Calculated properties

Crystal; System; Functional; Remark; Calculated bandgap energy (counting any defect levels) [eV]
Gd-substituted wurtzite AlN (33.3% cation-site substitution); stress-free, one quasi-random Al32Gd16N48 cell; HSE06 on r2SCAN+rVV10 geometries; "this method missed its lab check; 4f levels left out"; 3.68
Ce-doped antipolar orthorhombic Pbca ZrO2 with 25% of the cation sites occupied by Ce; stress-free, one quasi-random Zr24Ce8O64 cell; HSE06 on r2SCAN+rVV10 geometries; not checked against measurements; 3.84